Calculated properties

Q: What does RPBE give for Ti substituting for Cu at the (112)[1-10] symmetric tilt grain boundary in θ-CuAl2 (one solute atom per 0.83 nm²) (remark: not checked against measurements)?
A: The energy of the solute at its most stable segregation site minus that on a substitutional site in bulk CuAl₂ is -1.15 eV.